1. Al2GaCo3 [#123]: PBEsol (remark: without LO-TO splitting) highest zone-center phonon frequency 400 cm-1
2. TiCr2 [Fd-3m], Na substituting for Ti, 1 in 8: HSE06 density of states within about 0.4 eV of the Fermi level 0.643 states/eV per atom
3. GaAgPdPt [#99], Zn_Pt center, 10% Zn-doped: r2SCAN+D3(BJ)+SOC density of states within about 0.4 eV of the Fermi level 0.285 states/eV per atom
4. BaPdGa6 [P4/mmm], Cu substituting for Pd, 1 in 4: rev-vdW-DF2 (remark: doubtful: it includes the strain energy of another functional's geometry) substitution energy 1.0 eV